Computed values

Within the mean of r2SCAN and BEEF-vdW, oxygen chemisorbed on a one-atom-thick aluminum overlayer on ruthenium on the (0001) face of osmium at -1.3 percent strain is found to have an E$_{ads}$(O) from 1/2 to 1 ML of -4.54 eV and an energy change ΔE for reversing the order of the top two layers beneath an oxygen adlayer of 1.4 eV atom⁻¹.

Within CCSD(T) at the basis limit, SiHCl insertion into H$_3$Si-SnH$_3$ is found to have a barrier to insertion of 8.43 kJ/mol, an energy change of the reaction of -188.34 kJ/mol and a singlet-triplet energy gap ΔE$_{ST}$ of the attacker of 148.18 kJ/mol.

Within LDA (VASP, on a learned potential's structure, mesh ang: 32), a Σ13(510) grain boundary in Mo with O in hole 1 is found to have a segregation energy normalized by the number of defects of -2.14 eV and a grain boundary energy per unit area of 0.53 J/m².

a (10-12) grain boundary in Ru with C in hole 3 and S for its tight atom was studied in HSE06 (our DFT code, on a learned potential's structure, mesh ang: 24), where its segregation energy normalized by the number of defects equals -1.00 eV.

Within the mean of r2SCAN and BEEF-vdW, chemisorbed O on 1 ML Ir/Rh(111) (remark: may be unconverged) is found to have a ΔΦ at 1/4 ML of 0.27 eV.

Within HSE06 + SOC, S for Si in plane 1 (site 1, with 4 Si as neighbours) at a contact of amorphous Ti0.33Si0.67 on Si, sample 2 is found to have an energy change on segregation from the bulk of -1.82 eV and a ΔSBH for electrons of -0.488 eV.

S for Si in plane 4 (site 1, with 1 Ge and 3 Si as neighbours) at a contact of amorphous Ti0.33(Si,Ge)0.67 on Si0.5Ge0.5, sample 4 was studied in r2SCAN (VASP, relaxed, force limit: 0.01), where its energy change on segregation from the bulk equals -0.35 eV, its ΔSBH for electrons equals -0.392 eV and its extra volume due to the impurity atom equals 7.77 Å^3.

Within HSE06 + SOC, sample 1 of the contact of amorphous Ti$_{0.50}$Si$_{0.50}$ on silicon with Si replaced by B at plane 4, site 1 (4 Si neighbours) is found to have an energy change on segregation from the bulk of -1.09 eV and a ΔSBH for electrons of 0.622 eV.

Within HSE06 (CP2K, on relaxed structures, auxiliary basis: admm-tz2p), Si hopping along Si²⁺-O-C(for Si³⁺) at a Si(110)/SiO2 interface, model D (across 12: Si-O-Si 134°) is found to have a formation energy with respect to the atom in crystalline silicon of 2.49 eV.

Si migration along the Si⁰–Si²⁺–O path at the Si(001)/SiO$_2$ interface (model A, entry 7, Si–Si = 2.40 Å, ∠Si–O–Si = 136°) was studied in PET-MAD (a learned potential), where its formation energy with respect to the atom in crystalline silicon equals 3.21 eV and its energy barrier for the hop equals 0.66 eV.

hydrogen migration via the Si¹⁺-O-Si⁴⁺ route in Si(110)/SiO$_2$ interface model D (across path 16, ∠Si-O-Si = 140°) was studied in HSE06, where its formation energy with respect to the atom in crystalline silicon equals -0.09 eV, its energy change ΔE of the diffusion jump equals 0.230 eV and its energy barrier for the hop equals 1.00 eV.

Within r2SCAN (VASP, unrelaxed, k points: 2), Ga substituting for Ge in plane 4 (site 4, 2 Ge and 2 Si neighbors) at the a-Ti$_{0.50}$(Si,Ge)0.50/Si$_{0.5}$Ge$_{0.5}$ interface, sample 1 is found to have an energy change on segregation from the bulk of -0.36 eV and a ΔSBH for electrons of 0.868 eV.

a Σ5(310) grain boundary in W with Cl in hole 1 was studied in r2SCAN (CP2K, on a learned potential's structure, mesh ang: 28, transmission mesh ang: 130), where its RA product equals 1.856 fΩ m².

Within r2SCAN (our DFT code, on a learned potential's structure), a Σ11(113) grain boundary in Ir with B in hole 1 is found to have a RA product of 0.422 fΩ m².

Within r2SCAN (VASP, free layers: 3, k points: 12, layers: 6, spin orbit: False), the O/Re(1 ML)/Rh/Re(0001) system subjected to +3% strain is found to have a ΔE$_{ads}$(O, θ = 1/4 ML) of -4.00 eV, a differential O adsorption energy from 1/4 to 1/2 ML of -3.69 eV and an E$_{ads}$(O) from 1/2 to 1 ML of -3.37 eV.

oxygen on -3.2%-strained Al_ML/W(110) was studied in HSE06 (VASP, free layers: 2, k points: 12, layers: 4, spin orbit: False), where its E$_{ads}$(O) from 1/2 to 1 ML equals -4.63 eV.